Simulation summary

* monoclinic MoCoP [P2₁/m]: r2SCAN meta-GGA DOS at the Fermi level 0.39 per eV per atom
* cubic NiRhCuAl [F-43m]: r2SCAN meta-GGA CIE 1976 lightness 79, a* coordinate in CIELAB color space 1, CIELAB yellow-blue coordinate b* 1, metric chroma C*ab 1